Computed values

HISS run on hexagonal lanthanum sesquioxide [#164], carbon at the oxygen position, net spin 1 μB at charge +5 and 0 μB at charge +4, in a metastable form at charge +4 (remark: one charge is never the lowest (negative U); an unsure charge correction; the host also self-traps holes; such barriers missed their lab check, and real ones can be far lower) finished: classical barrier for hole capture at charge state +4 (configuration-coordinate diagram) = 0.23 eV, Marcus activation energy for hole capture by the defect in charge state +4 = 0.27 eV
rev-vdW-DF2 run on H* on Ru(0001) with 9.8 pre-adsorbed H* per nm², 1.02 nm² cell finished: shortest H–Ru bond length between adsorbate and surface = 1.87 Å